Calculated properties

r²SCAN+rVV10 run on amorphous HfO2 with 6.7 OH/nm², bis(tert-butylimido)bis(dimethylamido)molybdenum adsorbed, 2.39 nm² supercell (remark: one patch of a glass that a learned potential made) finished: change in the cell's dipole moment on adsorption (positive if its positive end points outward) = 0.63 e Å, zero-point energy correction to the adsorption energy = 0.15 eV, harmonic adsorption entropy at 250 °C and 1 bar = -299 J/(mol K)
r²SCAN+rVV10 run on pristine TiN(100), RuO4 adsorbed on a full inhibitor layer of octylphosphonic acid (bound by OctPO3H2 → PC8H18O3* + ½ H2; 5.0 per nm²), less one molecule per cell,, 1.78 nm² supercell (remark: its electronic state is in doubt) finished: minimum interatomic distance between O of the adsorbed molecule and H of the inhibitor layer = 1.52 Å, d_min(O_molecule–Ti_surface) = 1.77 Å, height of the precursor's Ru relative to the undisturbed layer's topmost non-H atom = -9.0 Å, Bader charge of the adsorbate = -1.70 e
transition-state theory on HSE06-D3(BJ)//r²SCAN+rVV10 run on α-cristobalite SiO2(101) with 4.9 Cl per nm², bis(ethylbenzene)molybdenum adsorbed, 1.63 nm² cell (remark: not checked against measurements) finished: activation energy of non-dissociative desorption at 250 °C (Arrhenius) = 0.63 eV, log10(k_des/s⁻¹) for molecular desorption at 150 °C = 10.5, log10(k_des/s⁻¹) for molecular desorption at 250 °C = 12.0, log10(k_des/s⁻¹) for molecular desorption at 350 °C = 12.9